With r2SCAN+rVV10, we obtain for BaMgBi₂ in No. 11 a crystal density of 7.03 g cm⁻³, a decomposition energy (negative if stable) of -14 meV/atom, an atomization energy per atom of 3.10 eV atom⁻¹ and a Fermi-level density of states of 0.08 per eV per atom.
Calculations on Sc₃CuO in No. 167 with r2SCAN+rVV10 yield a crystal density of 4.51 g cm⁻³, a decomposition energy (negative if stable) of -79 meV/atom, an atomization energy per atom of 5.43 eV atom⁻¹ and a Fermi-level density of states of 0.15 per eV per atom.